compound  case  method  remark  result
W(110) (clean surface)  Si atom (in H7NSi3; bonded to 2 H and N, and to 2 W of the surface; Si-N 1.82 Å, Si-surface W 2.53 to 2.65 Å) of reacted trisilylamine (split into H8NSi3 (on W) and H (on W)), adsorbate coverage of 0.88 per nm²  r2SCAN ΔSCF on r2SCAN+rVV10 geometries  its lab check passed, but had no case like this; other products may be lower  Si 2p3/2 BE (vs. E_F, one-point calibration to experiment) 100.59 eV
bare NiSi(010), in the setting Pnma, whose b is the shortest axis  -  RPBE ΔSCF on r2SCAN+rVV10 geometries  its lab check passed, but had no case like this; the thin slab distorts; the surface is metastable, as it has a lower form  bulk Si 2p3/2 BE (interior line, vs. E_F, calibrated to one measured peak) 99.68 eV
amorphous SiO2 with 4.1 Si-CH3 per nm²  surface Si atom (bonded to 3 O, and to F of the adsorbate; 1.5 Å below the adsorbate-free surface's top heavy atom) beside reacted atomic F (bonded to the surface, from which CH3 came loose), coverage 0.69 per nm²  r2SCAN ΔSCF on r2SCAN+rVV10 geometries  its lab check passed, but had no case like this; one small patch, and a learned potential made the glass; other products may be lower  Si 2p3/2 BE (vs. E_vac of the adsorbate-free surface, one-point calibration to experiment) 108.52 eV; ΔBE(Si 2p3/2) vs. the substrate peak 0.43 eV; Si 2p3/2 initial-state shift vs. the substrate line 0.11 eV; Si 2p3/2 XPS shift due to final-state effects, measured from the substrate's own peak 0.32 eV
Co(0001) (clean surface)  Si atom (in C2H6Si; bonded to 2 C, and to 3 Co of the surface) of reacted SiMe3Cl (split into C2H6Si (on Co), CH3 (on Co) and Cl (on Co)), adsorbate coverage of 1.19 per nm²  RPBE ΔSCF on r2SCAN+rVV10 geometries  its lab check passed, but had no case like this; other products may be lower  Si 2p3/2 BE (vs. E_F, one-point calibration to experiment) 99.23 eV